DFT results

Within mBEEF, Al₄In₄N₂As₃P₃ [Cm] (remark: doubtful: it includes the strain energy of another functional's geometry) is found to have an excess enthalpy over a mechanical mixture of Amm2 In₂Al₂NAs₃ and Amm2 In₂Al₂NP₃ of 7.201 meV atom⁻¹.